tetragonal (P42/nmc) HfO2 with Gd on 3.12% of the cation sites and F on 1.56% of the anion sites, stress-free, one quasi-random Hf31GdO63F cell / r²SCAN+rVV10 / density ρ: 10.490 g/cm³
hydrogenated amorphous SiC with 42 atomic percent hydrogen (simulated as Si₄₀C₄₄H₆₀), one triplet O2 molecule, bottleneck geometry for a single cell: centre to nearest atom of the empty glass 1.66 Å, shortest guest–glass separation O···H 1.99 Å / r²SCAN+rVV10 (remark: the glass is a bond-switching model; the search can miss sites where the gas takes an electron or reacts) / hopping distance for the barrier crossing: 4.4 Å / maximum displacement of any glass atom between the initial and final states of the hop: 0.3 Å / hopping barrier for that one jump from its shallower minimum, using coarser settings: 0.38 eV / single-jump E_a from the more stable side (coarser settings): 0.41 eV